Computed values

Calculations on an O atom (bonded to 2 Ga; 2.30 Å from the defect) at an O vacancy holding one H (charge +1; as H on metal; the missing O was bonded to 3 Ga; nearest metals Ga at 1.8 Å, Ga at 2.1 Å, Ga at 2.9 Å, Ga at 3.1 Å and Ga at 3.7 Å) in a-GaZnO (Ga:Zn = 5:1) with r2SCAN (remark: such values missed their lab check; a learned potential made the glass; includes a lasting rearrangement of the glass) yield a ¹⁷O C_Q of -6.39 MHz and a quadrupolar asymmetry parameter ηQ of 0.73.
Calculations on an O atom (bonded to 2 Ga and 1 Zn at 1.83 to 1.94 Å) in In-Ga-Zn oxide (amorphous, 1:1:2 metal atomic ratio) (defect-free, melt-quenched sample 8) with HSE06 on r2SCAN geometries (remark: such values missed their lab check; a learned potential made the glass) yield a ¹⁷O C_Q of 5.90 MHz.